DFT results

At the PBEsol on r2SCAN geometries level, Os migration by the interstitial mechanism in Ta2N (P-31m) (remark: not checked against measurements) shows a migration barrier within the (001) plane of 2.12 eV, a migration barrier in all three dimensions of 2.97 eV and a solution energy at the highest saddle point, relative to bulk Os of 8.53 eV.
According to PBEsol on r2SCAN geometries, the recoil ejection of F from the surface of non-crystalline HfO₂ with F, in reconstructed form (kick along the outward normal to the F atom, which has 2 F-Hf bonds to the surface and lies 1.66 Å below the highest atom, 1.19 nm² cell at 0 K) (remark: not checked against measurements; a learned potential made the glass) has a ΔE for removal of neutral F to infinity (all atoms frozen) of 7.79 eV.
At the HSE level, a complex of Be incorporated on the Si sublattice and B incorporated on the Si sublattice (Be_Si–B_Si) in 4H-SiC (in its lowest form at each charge) (remark: not checked against measurements) shows a relaxation volume in charge state -1 with the Fermi level at the valence band maximum of -5.8 Å³, a defect relaxation volume in charge state -1 at EF = E_CBM of -6.1 Å³, a biaxial strain coefficient of the formation energy ((001) plane, tensile strain positive) in charge state -1, Fermi energy at the valence-band maximum of 201 meV/%, a strain derivative of the defect formation energy for uniaxial stress along [100] (tensile strain positive), charge state -1, EF at the VBM, minimum over defect orientations of 49 meV/% and a max ∂E_form/∂ε for [100] uniaxial stress, tension positive, maximum taken over orientations, charge state q = -1, εF = VBM of 110 meV/%.
At the HSE06 on r2SCAN geometries level, an O atom (bonded to 1 In and 3 Ga; 2.37 Å from the defect) at interstitial H (charge -1; as H on metal; nearest metals Ga at 1.7 Å, In at 1.8 Å, Ga at 2.3 Å, In at 2.8 Å and Ga at 3.6 Å) in amorphous In-Ga oxide (In:Ga = 1:5) (remark: such values missed their lab check; a learned potential made the glass; usually not the lowest form at this charge) shows a ¹⁷O quadrupolar coupling constant C_Q of 2.88 MHz.
At the transition-state theory on r2SCAN+rVV10 level, a single hydrogen atom on a suspended single-layer 1H-WSe₂ membrane with one selenium atom missing from its upper side (remark: not checked against measurements; the highest hop lies on one face, not in the crossing; rough, by a factor of ten or more; no tunnelling) shows a log10 of the rate of crossing the barrier through the sheet in s⁻¹, from where it lands from above, 25 °C of -28.1, a log10 of the prefactor for crossing the barrier through the sheet in s⁻¹ (from where it lands from above, 25 °C) of 13.0, a log10 of the rate of crossing the barrier through the sheet in s⁻¹, from where it lands from above, 400 °C of -5.0 and a log10 of the prefactor for crossing the barrier through the sheet in s⁻¹ (from where it lands from above, 400 °C) of 13.2.
At the r2SCAN+rVV10 level, Ge/WC(0001) (W-terminated, clean), single adatom shows a closest W separation at the energetically most favourable adsorption site of 2.52 Å, a height h at the preferred adsorption site, above the top atom of the clean surface of 2.02 Å, a Bader charge q in the most favorable site of -0.32 e and an unsigned Hirshfeld spin moment of the adatom in its ground-state adsorption site of 0.00 Bohr magnetons.
According to ωB97M-V//ωB97X-D3(BJ), the gas-phase dissociation Pt(MeCp)Me2(NH2)⁺ → Pt(MeCp)Me(NH2) + CH3⁺ (remark: not checked against measurements) has a 0 K dissociation energy of 4.75 eV.
At the r2SCAN-D4//ωB97X-D3(BJ) level, the reactant complex of the gas-phase insertion SiH(N(CH3)2)3 + SiF2 → CH3N(CH3)Si(N(CH3)2)(SiHF2)N(CH3)CH3 (singlet) (remark: not checked against measurements) shows an enthalpy at 298 K with respect to the infinitely separated reactants of -71.7 kJ mol⁻¹.
According to rev-vdW-DF2, atomic O adsorbed on Ru(10-15) precovered with 8.9 O per nm² (1.35 nm² cell) (remark: the layer rearranges into a higher form than its reference, and a lower one may exist; the search may have missed a lower arrangement of the layer) has a ΔΦ_ads of -0.06 eV and a highest harmonic vibrational frequency of the adsorbate of 611 1/cm.
At the LAK on r2SCAN geometries level, an O atom (bonded to 1 In and 2 Ga; 3.81 Å from the defect) at an O vacancy (charge +2; the missing O was bonded to 2 Ga and 1 Zn; nearest metals Zn at 2.1 Å, Ga at 2.3 Å, Ga at 2.9 Å, Ga at 3.0 Å and Zn at 3.7 Å) in amorphous indium gallium zinc oxide with an atomic ratio of In:Ga:Zn = 1:2:1 (remark: such values missed their lab check; a learned potential made the glass) shows a ¹⁷O quadrupolar coupling constant C_Q of 5.40 MHz.
At the RPBE on rescaled r2SCAN geometries level, brittle cleavage parallel to the (110) crystallographic plane of HfC (#225) (cut between atomic planes 1.64 Å apart, with Hf and C outermost on both sides) (remark: not checked against measurements) shows a relaxed work of separation W_sep in the 1×1 surface cell (both surfaces combined) of 6.71 J m⁻², an ideal work of separation W_sep to create two unrelaxed surfaces of 7.29 J m⁻² and an ideal cleavage strength (rigid separation, estimated at the opening where the r2SCAN stress peaks) of 44.8 GPa.
According to rev-vdW-DF2, SiH₂I₂(ad) → SiHI₂(ad) + H(ad) on Co/Si-terminated CoSi(100) precovered with 5.1 × 10¹⁴ I atoms/cm² (1.17 nm² cell) (remark: not checked against measurements; it may split as it lands; the layer rearranges into a higher form than its reference, and a lower one may exist; the search may have missed a lower arrangement of the layer) has a ΔE_rxn (species adsorbed separately) of 0.11 eV.
According to rev-vdW-DF2, HCOOH on an otherwise clean Pd(111) surface (coverage 0.95 per nm², intact) (remark: the same calculation in r2SCAN+rVV10 missed its lab check) has a ΔE_ads (negative means binding) of -0.63 eV.
At the HSE level, C on B's site in h-BN (P63/mmc) (net spin 0 μB at charge +1 and 1 μB at charge 0) shows an offset ΔQ of the potential energy curve minima for charge states +1 and 0 of 0.60 amu^½ Å and a largest atomic displacement between the +1 and 0 charge states of 0.11 Å.
At the HSE06 + transition-state theory with a kT/h prefactor level, an O vacancy near the interface of Al2O3 on cation-terminated In0.5Ga0.5As(001) (2.0 Å into the amorphous Al2O3 from interface 1, the upper cation-terminated (001) face of In0.5Ga0.5As against Al2O3, total charge 0, reaction: the O vacancy + H2 → 2 H on its cations) (remark: one path at one site in one model; not checked against measurements) shows a decadic logarithm of the forward rate constant in 1/s, corrected for zero-point energy, at 125 °C of 3.9, a decadic logarithm of the forward rate constant in 1/s, corrected for zero-point energy, at 400 °C of 7.8, a common logarithm of the zero-point-corrected back-reaction rate in s⁻¹ at 125 °C of -9.3 and a common logarithm of the zero-point-corrected back-reaction rate in s⁻¹ at 400 °C of 0.0.
At the LDA on r2SCAN+rVV10 geometries level, a free-standing (001) film of 6 cation layers cut from monoclinic (P21/c) Hf0.5Zr0.5O2 (Hf and Zr in alternate planes, 2×1 cell, bare, doped with 1 Zn for Hf and 1 O vacancy per 53 Å² cell, dopants in the second cation layer at the face with the lower vacuum level before doping) (remark: not checked against measurements) shows a dissolution energy of wurtzite ZnO in the host, releasing monoclinic HfO₂ of 0.848 eV per Zn and a vacuum-level shift on doping at the face where the level was initially higher minus that at the face where it was initially lower of -0.46 eV.
At the transition-state theory on HSE06//r2SCAN+rVV10 with r2SCAN+rVV10's prefactor level, the Au adatom on single-layer 1T-HfSe₂ (remark: the same calculation in r2SCAN+rVV10 missed its lab check on barriers; the program warned about an electronic state; may depend on the cell and k-mesh; only a scale, as the barrier is under 3 kT) shows a hop frequency per pathway in the easiest direction at 400 °C of 1.3e+11 s⁻¹.
At the HSE level, Ca on Al's site next to Mg on Al's site in alpha-Al2O3 (R-3c) (charge -1, spin 1/2, about C1 symmetry, nucleus: O with 4 Al at 1.86 to 1.98 Å, 4.93 Å from the atom with the most spin) shows a ¹⁷O Fermi contact term of -3.27 MHz, a ¹⁷O dipolar hyperfine coupling T (A∥ = a_iso + 2T) of -3.28 MHz, a ¹⁷O quadrupole coupling constant of 2.31 MHz, a η of 0.57, a net spin within the atom's Voronoi cell of 0.017 electrons and a s-orbital spin population in the atom's PAW sphere of 0.001 electrons.
At the HSE06 on r2SCAN geometries level, AlAs:S (F-43m, [S] = 1.4×10²¹ cm⁻³, 6.25% of the As sublattice) (periodic array of neutral dopants, at the undoped r2SCAN lattice, no spin-orbit coupling) (remark: this method missed its lab check) shows a theoretical doped-minus-undoped band gap difference using the host-like band edges of 0.000 eV.
According to PBEsol on HSE06 geometries, K incorporated on the Ga sublattice (K_Ga) in wurtzite GaN (#186) (charge +1, spin 3/2, about Cs symmetry, nucleus: K with 5 N at 2.36 to 3.20 Å, part of the defect, 2.36 Å from the atom with the most spin) (remark: a state with opposed spins is lower; the ground state is unsure) has an eQV_zz/h for the potassium-39 nucleus of -0.93 MHz and a net spin within the atom's Voronoi cell of 0.110 electrons.
At the r2SCAN+rVV10 level, Hf₀.₅Zr₀.₅O₂, o-phase, Pbca, antipolar (clamped to the polar phase's (101) plane at -3% biaxial strain, in its own lowest orientation, one quasi-random Hf16Zr16O64 cell) shows an average effective coordination number of Hf of 6.8, an average bond length of Hf of 2.116 Å, an average effective coordination number of Zr of 6.8, an average bond length of Zr of 2.127 Å, an average effective coordination number of O of 3.4 and an average bond length of O of 2.119 Å.
At the optB88-vdW on rev-vdW-DF2 geometries level, an ordered monolayer of the carboxylic acid C12H22O2 (R-COOH → RCOO* + ½ H2, R = undec-10-enyl) on (110) face of bare tantalum (4.35 molecules per nm², 1 per cell) (remark: this kind of calculation missed its lab check; such changes were mostly too negative; noisy by about 0.05 eV; a carboxylate has bent over, and binds through its carbon too) shows a coating-induced work function change of -1.19 eV.
According to TASK, O vacancy in the vicinity of the a-HfO₂/a-La₂O₃ interface (5.4 Å into the amorphous HfO2 from interface 1, at a site bonded to 3 Hf) (remark: one site in one model; shallow levels aren't counted; a lower structure may be missing) has a stable charge state at the VBM of amorphous La₂O₃ of 2 e and a stable charge state with the Fermi level at the conduction band minimum of a-La₂O₃ of -2 e.
According to ωB97X-D3(BJ), the reactant complex of the gas-phase protolysis TiI4 + CH3CH2OH → Ti(CH3CH2O)I3 + HI (singlet) has a H-I bond distance (bond that forms during the reaction) of 2.71 Å and a Mayer bond index of the H-I bond that the reaction creates of 0.04.